According to mBJ, tetragonal Cs2ZnO2 (cesium zinc oxide) (space group No. 139) (remark: doubtful) has a harmonic average of the effective mass of holes over crystal directions of 2.304 m_e.
At the r2SCANh level, InGa5N6 (space group P3m1) shows a theoretical direct gap Eg,dir of 1.868 eV.
According to r²SCAN, Rb2PbZnF6 (space group Fm-3m) has a mean atomic volume of 17.4 Å³/atom.
According to r2SCAN+D3(BJ), rhombohedral AlS6Sb2Sc (space group No. 160) has a lowest ω_opt(Γ) (< 0 if imaginary) of 20.95 1/cm.
According to DD-RSH-CAM, Al2PSb (space group Pmc21) (at 4 GPa) has a theoretical VBM–CBM gap of 1.37 eV.
According to PET-MAD-S 1.6 (machine-learned potential), tetragonal ordered Rb2Se0.5Te0.5 (space group No. 123) has a lowest ω_opt(Γ) (< 0 if imaginary) of 50.74 1/cm, a lattice thermal conductivity (κxx + κyy + κzz)/3 at room temperature of 1.524 W/m·K, a lattice thermal conductivity κ⊥ (normal to c) at room temperature of 1.596 W/m·K, a lattice thermal conductivity in the c direction at room temperature of 1.378 W/m·K and a directionally averaged lattice thermal conductivity at room temperature without isotope scattering of 1.530 W/m·K.
At the r²SCAN level, monoclinic AsGaInN (space group No. 6) shows a lowest ω_opt(Γ) (< 0 if imaginary) of 45.45 1/cm.
At the PET-MAD-S 1.6 (machine-learned potential) level, tetragonal ordered NaIn0.5Ga0.5Se2 (space group No. 82) shows a θD^el of 160.8 K.
At the SCAN level, Ti3MnFe2 (space group P4/mmm) (at 2 GPa) shows a mean density of states in a window of roughly ±0.2 eV centred on EF of 0.478 states/eV per atom, a spin polarization P close to the Fermi level of -54.46 % and a maximum site-projected spin moment of 0.866 μ_B.
At the LDA level, As4Te3 (space group R-3m) (at 1.5 GPa) shows a mean density of states in a window of roughly ±0.2 eV centred on EF of 0.104 states/eV per atom.
At the SevenNet-0 (machine-learned potential) level, tetragonal Fe4HfSi3 (iron hafnium silicide) (space group No. 123) shows a Voigt–Reuss–Hill shear modulus of 70.48 GPa, a Hill-averaged Young's modulus of 194.6 GPa, a c11 of 404.2 GPa, a c12 of 221.6 GPa, a c13 of 241.3 GPa and a c33 of 277.8 GPa.
According to r²SCAN, cubic FLi6O5P (space group No. 216) has a formation enthalpy of -2.42 eV atom⁻¹.